Computed values

formula, space group, method, result
Ca5Sn3 intermetallic, "I4/mcm, no. 140", r2SCAN, mean Bader charge (Ca) 1.33 e; mean Bader charge (Sn) -2.22 e
YbTh(PO4)2, C2, r2SCAN, mean Bader charge (Yb) 1.76 e; mean Bader charge (Th) 2.88 e; mean Bader charge (P) 3.86 e; mean Bader charge (O) -1.55 e
Hf2MoRu, P4/mmm, r2SCAN, mean Bader charge (Hf) 1.29 e; mean Bader charge (Mo) -0.94 e; mean Bader charge (Ru) -1.65 e
Y3Ni2Rh2Si4, Immm, r2SCAN, mean Bader charge (Y) 1.76 e; mean Bader charge (Ni) -1.03 e; mean Bader charge (Rh) -1.08 e; mean Bader charge (Si) -0.26 e
NiCu2Au intermetallic, "I4/mmm, no. 139", r2SCAN, mean Bader charge (Ni) 0.13 e; mean Bader charge (Cu) 0.22 e; mean Bader charge (Au) -0.57 e
C10H7N3S2, "P2_1/m, no. 11", r2SCAN+rVV10, mean Bader charge (C) 0.16 e; mean Bader charge (H) 0.09 e; mean Bader charge (N) -0.94 e; mean Bader charge (S) 0.27 e
Ti2Mn2CoIrGe2, "P-4m2, no. 115", r2SCAN, mean Bader charge (Ti) 1.36 e; mean Bader charge (Mn) -0.08 e; mean Bader charge (Co) -0.68 e; mean Bader charge (Ir) -1.51 e; mean Bader charge (Ge) -0.18 e
PdAgAu6 intermetallic, "Amm2, no. 38", r2SCAN, mean Bader charge (Pd) 0.08 e; mean Bader charge (Ag) 0.32 e; mean Bader charge (Au) -0.07 e